Computed values

Calculations on lithium tetraselenophosphate (space group Pmn21, no. 31) (-1.6% biaxial strain in the (010) plane) with r²SCAN (remark: doubtful) yield a hole mass (harmonic mean over directions) of 1.300 m_e.